Computed values

m-HfO2 (P21/c) with 3.12% Se on the anion sublattice (variable-cell relaxation to zero stress, Hf32O62Se2 supercell) was studied in r²SCAN+rVV10, where its lattice parameter β of the monoclinic cell equals 98.7 ° and its volume per cation site equals 34.72 Å3.
N on O's site next to Y on Hf's site in HfZrO4 (space group Pc) (polar orthorhombic phase, Hf and Zr in alternate (001) planes, charge +3, spin 1/2, on the O site with 2 Hf and 1 Zr at a mean 2.11 Å, about C1 symmetry, nucleus: O with 1 N at 1.35 Å, 1 Hf at 2.23 Å, 1 Zr at 2.34 Å and 1 Y at 2.45 Å, 1.35 Å from the atom with the most spin) was studied in r²SCAN on HSE06 geometries, where its CQ(¹⁷O) equals -12.1 MHz and its integrated spin magnetization in the atom's Voronoi volume equals 0.130 electrons.